First-principles data

CsLi2Cl2I (space group P2_1/m, No. 11)
functional: GGA-PBEsol
remark: doubtful
harmonic average of the effective mass of holes over crystal directions: 2.098 m₀

HfSn2S4Se2 (space group Cm)
functional: rVV10
remark: doubtful: the gap is so narrow that the bands may be inverted
harmonic average of the effective mass of holes over crystal directions: 0.626 m₀

NaAgGa2S4 (space group I-4)
functional: r2SCAN+rVV10
harmonic average of the effective mass of holes over crystal directions: 1.728 m₀

SrNiTeO6 (space group P312, No. 149)
functional: PBEsol+U
remark: doubtful
harmonic average of the effective mass of holes over crystal directions: 3.220 m₀

BaPdO3 (space group C2/m, No. 12)
functional: GGA-PBEsol
remark: doubtful
harmonic average of the effective mass of holes over crystal directions: 2.255 m₀

LiTaRuGe (space group F-43m, No. 216)
functional: WC
harmonic average of the effective mass of holes over crystal directions: 0.579 m₀

CsNaHgSe2 (space group I-4m2, No. 119)
functional: r²SCAN
harmonic average of the effective mass of holes over crystal directions: 0.423 m₀

ZnHgSn2As4 (space group I-4, No. 82)
functional: HISS
harmonic average of the effective mass of holes over crystal directions: 0.072 m₀
ΔE_mix vs. I-42d HgSnAs2 and I-42d ZnSnAs2: 3.798 meV/atom

InGaB3P5 (space group Cm, No. 8)
functional: r2SCAN+SOC
harmonic average of the effective mass of holes over crystal directions: 0.330 m₀

Na3InP2O8 (space group C2/m, No. 12)
functional: mTASK
harmonic average of the effective mass of holes over crystal directions: 2.102 m₀

Ca2MgSbAs (space group Cmc21)
functional: r²SCAN
harmonic average of the effective mass of holes over crystal directions: 0.296 m₀
modulus of rigidity (Hill average): 29.48 GPa
polycrystalline Young's modulus (Hill): 71.95 GPa
Voigt-Reuss-Hill Poisson ratio ν_VRH: 0.220
polycrystalline longitudinal elastic wave velocity v_l: 4.730 km s⁻¹

Ca2GeSiN4 (space group I-4)
functional: r²SCAN
remark: doubtful
harmonic average of the effective mass of holes over crystal directions: 1.091 m₀